DFT results

At the DFT (r2SCAN) level, RhCu₉Al₈ (P2/c) shows a net moment of 0.00 μB per atom. According to r²SCAN with the RPA's correction, TmPt3 (Pm-3m) has a mean energy of a set of vacancies with the RPA's correction of 1.96 eV. At the DFT (r2SCAN) level, Sc₂TiWN₄ (Pmmn) shows a density of 7.63 g/cm³, a cohesive energy of 6.71 eV/atom and a states at Fermi level of 0.002 per eV per atom. At the DFT (r2SCAN) level, the (101) surface of Pb15Zr16O45(TeO3) (P1) (remark: perhaps lowered by a distortion) shows a surface energy of 0.86 J/m².